Calculated properties

1. Ta<sub>3</sub>GeO<sub>8</sub> (I-42m, No. 121): PBE mean atomic volume 11.6 A^3/atom
2. ordered Rb<sub>0.5</sub>K<sub>0.5</sub>Br (P4/mmm, No. 123): SevenNet-l3i5 (machine-learned potential) B<sub>0</sub> 15 GPa
3. CrMnAs<sub>2</sub>, (010) film, approximately 12 Å thick, indexed in the ordered unit cell, with V on the outermost Cr sites: r2SCAN total magnetic moment per atom 1.20 μB per atom
4. MgGaN (P4/nmm, No. 129): PBEsol lattice parameter a 3.170 angstrom, unit cell dimension c 7.455 angstrom, volumetric mass density 4.789 g/cc, average nearest-neighbour interatomic distance 1.955 angstrom, minimum interatomic distance 1.860 angstrom
5. AuCuAl<sub>4</sub> (Cccm, No. 66), neutral Al<sub>Cu</sub>, periodic cell with 36 atoms: PBEsol electronic DOS in a window of about ±0.4 eV centered on the Fermi energy 0.327 states/eV per atom
6. Y2PCl3 (P4/mmm), Ge substituting for P, 1 in 4: r2SCAN energy of substitution 1.59 eV
7. SiSSe (P3m1, No. 156), sheet, 1L nanosheet: r²SCAN+D3(BJ) (remark: doubtful) E<sub>vac</sub> − E<sub>VBM</sub> 6.26 eV
8. LiMgPdHg (F-43m): PET-OMat-S (machine-learned potential) formation enthalpy -0.45 eV per atom
9. FeCo<sub>6</sub> (R-3m, No. 166): MEAM (force field) B<sub>0</sub> 202 GPa
10. InScO3 (R32), neutral O vacancy (site 1 of 2), 40-atom cell, from the pure elements: MACE-MPA-0+D3(BJ) (machine-learned potential) formation energy E<sub>f</sub> 4.39 eV
11. zinc-blende TiC (F-43m), N substituting for C, 25% N: HSE06 (remark: doubtful) net magnetic moment of the simulation cell (spin only) 0.015 μ_B, largest on-site spin moment 0.002 μ_B
12. YSc<sub>2</sub>In<sub>3</sub>N<sub>6</sub> (P3m1, No. 156), neutral v<sub>Sc</sub> (site 1 of 2), 36-atom simulation cell, with respect to the elemental phases: PBE (remark: doubtful: it includes the strain energy of another functional's geometry) formation energy E<sub>f</sub> 9.30 eV
13. WSSe (P-6m2, No. 187), Bi<sub>W</sub> (next to 6 S), on 1 of 8 sublattice sites: MACE-MPA-0+D3(BJ) (machine-learned potential) energy of substitution 4.78 eV
14. Au3In (Pmmn), (100) surface, 9.4 Å film: PBE (remark: doubtful: it includes the strain energy of another functional's geometry) E<sub>surf</sub> 0.71 J m-2
15. ordered Sn<sub>0.5</sub>Si<sub>0.5</sub>C (P-4m2, No. 115): PET-OMat-S (machine-learned potential) mean atomic volume 13.2 A^3/atom
16. NiCu<sub>2</sub> (100) (Immm, No. 71), 6.2 Å thick layer: SevenNet-0 (machine-learned potential) E<sub>surf</sub> 1.75 J m-2